Simulation summary

isolated Pt adatom on Cl-terminated Si(100)-(2×1) (one Cl per dimer atom) by r2SCAN+rVV10 => dTS(ad–Si), shortest, lowest-barrier hop 2.25 Å, zTS − z_top(clean) for the lowest-barrier hop -1.49 Å, unsigned Hirshfeld spin moment of the adatom in the transition state for the easiest hop 0.00 μB
single magnesium adatom on the bare NiSi(010) surface indexed in the Pnma setting with b as the smallest lattice parameter by r2SCAN+rVV10 (remark: probably depends on the cell's size; the thin slab distorts; the surface is metastable, as it has a lower form) => dTS(ad–Si), shortest, lowest-barrier hop 2.53 Å, zTS − z_top(clean) for the lowest-barrier hop 1.74 Å, Bader partial charge at the lowest-barrier hop's transition state 1.24 e, unsigned Hirshfeld spin moment of the adatom in the transition state for the easiest hop 0.00 μB